Calculations on the gas-phase reaction Co(iPr-amd)2 + H2 → CoH(iPr-amd) + HiPr-amd (iPr-amd: N,N'-diisopropylacetamidinato) with ωB97M-V//PBE0-D3(BJ) (remark: not checked against measurements) yield a ΔrH(298 K) of 136.4 kJ/mol, a free energy change ΔG for the reaction at 298 K, 1 bar of 110 kJ/mol, a free energy change ΔG for the reaction at 500 K, 1 bar of 89 kJ/mol and a free energy change ΔG for the reaction at 700 K, 1 bar of 68 kJ/mol. With CCSD(T)//ωB97X-D3(BJ), we obtain for the gas-phase protolysis BBr3 + HCl → BBr2Cl + HBr a reaction enthalpy ΔH_r (298 K) of -8.2 kJ/mol. Calculations on the gas-phase reaction SnMe3(NHEt) → SnMe3(NH2) + C2H4 with r2SCAN-D4//PBE0-D3(BJ) (remark: not checked against measurements) yield a ΔrH(298 K) of 66.7 kJ/mol. Calculations on the gas-phase reaction Si(OCH3)3(CH2CH2CH3) + SiH(OSiH3)3 → Si(OCH3)2(CH2CH2CH3)(Si(OSiH3)3) + CH3OH (second reactant: a molecular model of a hydride; surface modeled: silica) with PW6B95-D3(BJ)//ωB97X-D3(BJ) (remark: not checked against measurements) yield a reaction enthalpy ΔH_r (298 K) of 126.5 kJ/mol. Calculations on the gas-phase reaction CH4 → CH3 + H with r2SCAN+rVV10//PBE0-D3(BJ) yield a heat of reaction, ΔH, at 298 K of 419.1 kJ/mol. With ωB97M-V//ωB97X-D3(BJ), we obtain for the gas-phase protolysis Al(CH3CH(CH3)O)(CH3)2 + N2H4 → Al(NH2NH)(CH3)2 + CH3CH(CH3)OH a reaction enthalpy ΔH_r (298 K) of 44.6 kJ/mol, a reaction free energy ΔG at 100 °C and 1 bar of 45.3 kJ/mol, a reaction free energy ΔG at 200 °C and 1 bar of 44.2 kJ/mol, a reaction free energy ΔG at 300 °C and 1 bar of 42.8 kJ/mol and a reaction free energy ΔG at 400 °C and 1 bar of 41.0 kJ/mol. Calculations on the gas-phase reaction Mo(cyclo[CH2CHCHCHCHCHCH])(CO)2 + SiF(OH)(OSiH3)2 → MoH(cyclo[CH2CHCHCHCHCHCH])(OSiF(OSiH3)2)(CO)2 (second reactant: a molecular model of a silanol beside a fluoride; surface modeled: silica) with PW6B95-D3(BJ)//ωB97X-D3(BJ) (remark: not checked against measurements; a species has a lower, rearranged form) yield a reaction enthalpy ΔH_r (298 K) of -83.8 kJ/mol. With CCSD(T)//PBE0-D3(BJ), we obtain for the gas-phase reaction CH3CH(CH3)NH2 → CH3CHNH2 + CH3 a heat of reaction, ΔH, at 298 K of 346.1 kJ/mol. Calculations on the addition MoO2I2(g) + HCl(g) → MoO(OH)ClI2(g) with PBE0-D3(BJ)//ωB97X-D3(BJ) (remark: not checked against measurements) yield a reaction enthalpy ΔH_r (298 K) of -3.8 kJ/mol. With r2SCAN-D4//PBE0-D3(BJ), we obtain for the gas-phase reaction BH2(OMe) → BH3 + HCHO (remark: not checked against measurements) a ΔrH(298 K) of 249.2 kJ/mol. Calculations on the gas-phase reaction InMe2(OMe) → InHMe2 + HCHO with r2SCAN-D4//PBE0-D3(BJ) (remark: not checked against measurements) yield a ΔrH(298 K) of 138.2 kJ/mol. Calculations on the gas-phase reaction SiH3(GeH3) → SiH2 + GeH4 with PBE0-D3(BJ) yield a ΔrH(298 K) of 257.5 kJ/mol and an entropy change of the reaction at 298 K and 1 bar of 133 J/(mol K). Calculations on the addition WOF4(g) + NH3(g) → W(NH2)(OH)F4(g) with PBE0-D3(BJ)//ωB97X-D3(BJ) (remark: not checked against measurements) yield a reaction enthalpy ΔH_r (298 K) of 2.8 kJ/mol. With ωB97M-V//PBE0-D3(BJ), we obtain for the gas-phase reaction Hacac → CH3C(O)CHC(CH2)OH + H (Hacac: acetylacetone (enol)) (remark: not checked against measurements) a heat of reaction, ΔH, at 298 K of 383.2 kJ/mol. With ωB97M-V//ωB97X-D3(BJ), we obtain for the gas-phase ligand exchange WOCl4 + Zn(C2H5)2 → WO(C2H5)Cl3 + Zn(C2H5)Cl (remark: not checked against measurements) a reaction enthalpy ΔH_r (298 K) of -79.8 kJ/mol, a reaction free energy ΔG at 100 °C and 1 bar of -79.8 kJ/mol, a reaction free energy ΔG at 200 °C and 1 bar of -80.0 kJ/mol, a reaction free energy ΔG at 300 °C and 1 bar of -80.3 kJ/mol and a reaction free energy ΔG at 400 °C and 1 bar of -80.5 kJ/mol. Calculations on the gas-phase abstraction Pt(MeCp)(CH3)3 + OH → Pt(MeCp)(CH2)(CH3)2 + H2O with ωB97M-V//ωB97X-D3(BJ) (remark: this method missed its lab check on transition metals' reaction enthalpies) yield a reaction enthalpy ΔH_r (298 K) of -72.3 kJ/mol, a reaction free energy ΔG at 100 °C and 1 bar of -76.3 kJ/mol, a reaction free energy ΔG at 200 °C and 1 bar of -77.7 kJ/mol, a reaction free energy ΔG at 300 °C and 1 bar of -79.3 kJ/mol and a reaction free energy ΔG at 400 °C and 1 bar of -80.9 kJ/mol.